First-principles data

Compound  Symmetry  Case  Functional  Result
cubic SrTl  Pm-3m  (110) face, 8.5 Å film  DFT-HSE06  electronic density of states near the Fermi level (within about 0.2 eV) 0.749 states/eV per atom
D024 Pt3Ti  P63/mmc  (0001) face, 15.7 Å film  HSEsol  electronic density of states near the Fermi level (within about 0.2 eV) 0.376 states/eV per atom
Fe2PdNi6  -  (001) film, about 7 Å thick (on the ordered crystal's own axes), with Pt for the outermost Ni  DFT (LDA)  electronic density of states near the Fermi level (within about 0.2 eV) 1.083 states/eV per atom; spin polarisation near the Fermi level -65.59 %; largest single-site spin moment (m_max) 2.921 μ_B
tetragonal HfN5Ti2Zr2  I4mm  (110) face, 6.6 Å film  DFT-HSE06  electronic density of states near the Fermi level (within about 0.2 eV) 0.325 states/eV per atom
Sc3Au2CuZn3  P-62m  (10-10) surface, 12.2 Å film  DFT-PBEsol  electronic density of states near the Fermi level (within about 0.2 eV) 0.803 states/eV per atom
V6Mo  R-3  (11-20) surface, 11.1 Å film  SCAN+rVV10  electronic density of states near the Fermi level (within about 0.2 eV) 1.439 states/eV per atom
ScZrGe  P4/nmm  (001) surface, 22.5 Å film  r²SCAN+rVV10  electronic density of states near the Fermi level (within about 0.2 eV) 0.584 states/eV per atom
orthorhombic AgPd5  Cmmm  -  vdW-DF3-opt2  electronic density of states near the Fermi level (within about 0.2 eV) 1.503 states/eV per atom